Computed values

compound  space group  system  theory  WGP extinction ratio at 248 nm [dB]  TM transmittance of the wire-grid polarizer at 248 nm [%]
IrO3  R-3c, rhombohedral  -  Meep, on r²SCAN  16.5  44
Co3RuBe4  Fmm2, orthorhombic  gap: HSE06, wavelength: 248, period: 100, width: 30, height: 150  Meep, on r²SCAN  19.7  43
ordered AgCdGaTe1.5Se1.5  C2, monoclinic  gap: G0W0, wavelength: 248, period: 100, width: 30, height: 150  Meep, on r²SCAN with the gap of G0W0 from r²SCAN  60.2  41
RhVO4  P43  gap: G0W0, wavelength: 248, period: 100, width: 30, height: 150  Meep, on r²SCAN with the gap of G0W0 from r²SCAN  32.8  44
Bi3SbS6  Pc  -  Meep, on r²SCAN+rVV10 with the gap of HSE06  32.0  44
Cu2Pd3O8  C2/m, monoclinic  -  Meep, on r²SCAN+U with the gap of HSE06  41.0  41
tetragonal PtO  -  -  Meep, on r²SCAN  15.9  40
Au3Si4P4H  Cmc21  -  Meep, on r²SCAN with the gap of HSE06  39.4  42
AlB2-type VB2  P6/mmm, hexagonal  -  Meep, on r²SCAN+rVV10  28.8  44
Ta2Nb2C3S2  P-3m1, trigonal  gap: HSE06, wavelength: 248, period: 100, width: 30, height: 150  Meep, on r²SCAN+rVV10  43.1  41
Ta3C  Immm  -  Meep, on r²SCAN  34.1  44
WO3  R-3c  -  Meep, on r²SCAN with the gap of HSE06  34.6  44
Ir5Al3  P4/mmm, tetragonal  -  Meep, on r²SCAN  29.1  45
PbAl2Te4  I422, tetragonal  -  Meep, on r²SCAN+rVV10 with the gap of HSE06  35.3  44
Ir7PtBi6Sb3S7  R3, rhombohedral  -  Meep, on r²SCAN+rVV10 with the gap of HSE06  37.2  44
CaPt6O8  Pm-3  gap: HSE06, wavelength: 248, period: 100, width: 30, height: 150  Meep, on r²SCAN  22.5  45